polar orthorhombic (Pca21) ZrO2 with Ca on 6.25% of the cation sites and Ta on 12.5% of the cation sites, stress-free, one quasi-random Zr26Ta4Ca2O64 cell, single domain, axis 1 the long one and 3 along the polarization as counted from fluorite
functional: DFT (PBEsol)
remark: not checked against measurements
C11: 330 GPa
C22: 363 GPa
C33: 361 GPa
C23: 127 GPa
C13: 110 GPa
C12: 132 GPa

surface reaction Mo(N(CH3)2)4(NH2)* → Mo(N(CH3)2)4* + NH2* on β-Mo2N(001) with mixed Mo/N termination
functional: RPBE//rev-vdW-DF2
remark: this method puts whole depositions too far uphill
reaction energy with each species adsorbed separately: -0.05 eV

amorphous Ga2O3 (a-Ga2O3), Ga atom (with a share of the trapped electrons; neighbours O at 1.95, 1.97, 1.99 and 2.04 Å; nearest metal Ga at 2.44 Å; 2.59 Å from the defect) at interstitial H (charge -1; as a hydroxyl; nearest metals Ga at 2.4 Å, Ga at 2.6 Å, Ga at 3.0 Å, Ga at 3.4 Å and Ga at 3.4 Å)
functional: r2SCAN meta-GGA
remark: a learned potential made the glass; metals trap two of the electrons; includes a lasting rearrangement of the glass
change in s-orbital occupation in the atomic sphere relative to the same atom in the defect-free structure: 0.11

Ir(111) with no preadsorbed species, band of the rock of CH3 bonded to N (mixed with the antisymmetric N-C stretch of CH3 bonded to N; the 3rd highest in wavenumber of 4 such; 5 modes per cell) at the reacting site after the step Hf(NMe2)4 → Hf(NMe2)3* + NMe2*, simulation cell of 1.0 nm²
functional: r²SCAN+rVV10
remark: not checked against measurements; the product may have lower forms
IR intensity per cell with the field normal to the surface: 0.2 km/mol